Simulation summary

formula & symmetry & method & result & measured \\
\hline
CaSO4·2H2O & C2/c & r²SCAN+rVV10 shifted to the HSE06 gap & refractive index at long wavelengths 1.56; electronic permittivity 2.42; refractive index at 589 nm 1.57; birefringence at long wavelengths 0.012; birefringence at 589 nm 0.011; Abbe number 84 & refractive index 1.52 (gypsum, at 589 nm, single value), size of the birefringence 0.01 (gypsum, single crystal, average value for the natural mineral) \\
LiAgYCl5 & C2/c & DFT-HSE06 & computed band gap 4.96 eV & - \\